Calculated properties

When NbSnS2Se2 [P-3m1] is calculated with vdW-DF2, the volume per atom is 25.4 Å^3/atom.
When Zn2ZrO4 [C2/m] is calculated with DFT-PBEsol, the volume per atom is 12.9 Å^3/atom.